Sc4S4Br (No. 87) was studied in DFT (r2SCAN), where its net magnetic moment equals 0.00 μB/atom.
Within r2SCAN+rVV10, SnCsAsTe (No. 31) is found to have a net magnetic moment of 0.00 μB/atom.
Within DFT (r2SCAN), Al2Fe3Mo (No. 164) is found to have a net magnetic moment of 0.00 μB/atom.
Ti9Si2C8 (P63/mmc) was studied in DFT (r2SCAN), where its net magnetic moment equals 0.00 μB/atom.
PtGe (P63/mmc) was studied in revTPSS, where its net magnetic moment equals 0.00 μB/atom.
W11Cu21Se2S42 (No. 5) was studied in DFT (r2SCAN), where its net magnetic moment equals 0.00 μB/atom.
Within vdW-DF-cx, La2Cs2Te3 (No. 166) is found to have a net magnetic moment of 0.00 μB/atom.
KMn15Se15I (Cm) was studied in hybrid DFT (HSE06), where its net magnetic moment equals 0.00 μB/atom.